Calculated properties

TaFe6Si6 (space group Cmmm) by PBEsol => density of electronic states g(E) within roughly 0.4 eV on either side of the Fermi level 1.181 states/eV per atom, largest local spin magnetic moment μ_spin 1.137 μ_B
WS3 (space group P-421m, no. 113) by PBE => density of electronic states g(E) within roughly 0.4 eV on either side of the Fermi level 0.589 states/eV per atom
spinel CoNi2O4 (space group Fd-3m, no. 227) by LDA (remark: doubtful) => density of electronic states g(E) within roughly 0.4 eV on either side of the Fermi level 0.490 states/eV per atom, spin polarization near EF -66.98 %, largest local spin magnetic moment μ_spin 2.166 μ_B
RbC8 (space group Fddd, no. 70), -2.25% uniaxial strain along [010] by PBE (remark: doubtful) => density of electronic states g(E) within roughly 0.4 eV on either side of the Fermi level 0.190 states/eV per atom
TiNbCN (space group Cm, no. 8), +1.5% biaxial strain in the (001) plane by PBEsol => density of electronic states g(E) within roughly 0.4 eV on either side of the Fermi level 0.352 states/eV per atom, E_strained − E_unstrained 7.929 meV per atom, average in-plane stress (σxx + σyy)/2 (tensile > 0) 8.374 GPa
MoVSn2Se8 (space group P2/m, no. 10), at 4 GPa by r2SCAN+rVV10 => density of electronic states g(E) within roughly 0.4 eV on either side of the Fermi level 0.509 states/eV per atom
delta-MoN (space group P63mc, no. 186), +0.8% biaxial strain in the (0001) plane by LDA => density of electronic states g(E) within roughly 0.4 eV on either side of the Fermi level 0.379 states/eV per atom
Co3Pd (space group P-3m1), +3% uniaxial strain along [0001] by PBE => density of electronic states g(E) within roughly 0.4 eV on either side of the Fermi level 1.027 states/eV per atom, spin polarization near EF -60.75 %, largest local spin magnetic moment μ_spin 1.975 μ_B
Pt2SSe3 (space group Pm) by PW91 => density of electronic states g(E) within roughly 0.4 eV on either side of the Fermi level 0.225 states/eV per atom
NbWS2Se2 (space group Pm, no. 6) by LDA => density of electronic states g(E) within roughly 0.4 eV on either side of the Fermi level 0.385 states/eV per atom
Ta2WTiO8 (space group Pm, no. 6) by PW91 => density of electronic states g(E) within roughly 0.4 eV on either side of the Fermi level 0.478 states/eV per atom
SnSTe (space group P3m1) by PBE+D3(BJ) => density of electronic states g(E) within roughly 0.4 eV on either side of the Fermi level 0.388 states/eV per atom